Calculated properties

A surface Ti atom (bonded to 8 Si, and to Cl of the adsorbate; level with the adsorbate-free surface's top heavy atom; one of 3 alike) beside reacted SiCl4 (split into Cl3Si (on Si and Ti) and Cl (on Ti)) on clean C54-TiSi₂(001) (coverage 0.64 per nm²) was studied in PBEsol ΔSCF on r2SCAN+rVV10 geometries (remark: its lab check passed, but had no case like this; the thin slab distorts; the surface is metastable, as it has a lower form; other products may be lower), where its Ti 2p3/2 core-level shift with respect to the substrate line equals 0.49 eV.

Within RPBE ΔSCF on r2SCAN+rVV10 geometries, a surface Ti atom (bonded to 5 N, and to C of the adsorbate; 0.1 Å above the adsorbate-free surface's top heavy atom) beside intact adsorbed Mo(CO)6 on clean TiN(100) slab (coverage 0.86 per nm²) (remark: its lab check passed, but had no case like this) is found to have a Ti 2p3/2 core-level shift with respect to the substrate line of -0.07 eV.

Within HSE06 ΔSCF on r2SCAN+rVV10 geometries, a surface Ti atom (bonded to 5 O, and to F of the adsorbate; 0.7 Å below the adsorbate-free surface's top heavy atom; one of 2 alike) beside reacted MoF6 (split into F5Mo (on O and Ti) and F (on Ti)) on clean anatase-TiO₂(101) slab (coverage 0.86 per nm²) (remark: its lab check passed, but had no case like this; other products may be lower; less sure for a transition metal in a compound) is found to have a Ti 2p3/2 core-level shift with respect to the substrate line of -0.07 eV.